formula, symmetry, functional, result
FeSn3Sr, "I4mm, #107", r2SCAN + spin-orbit coupling, mL(Fe) with spins along the c direction 0.093 μB; μ_orb of Fe (spins ∥ a) 0.095 μB
CrS6Ti2, "C2/m, #12", r2SCAN + spin-orbit coupling, Cr orbital moment for magnetization along [2 0 −3] -0.022 μB; orbital moment μL of Cr for b-axis magnetisation -0.015 μB
CFeLa2, "Immm, #71", r2SCAN + spin-orbit coupling, orbital contribution to the Fe magnetic moment with spins oriented along [−0.86 0 1] 0.031 μB
MnNiPd14, "P4/mmm, #123", r2SCAN + spin-orbit coupling, mL(Mn) with spins along the c direction 0.014 μB; μ_orb of Mn (spins ∥ a) 0.016 μB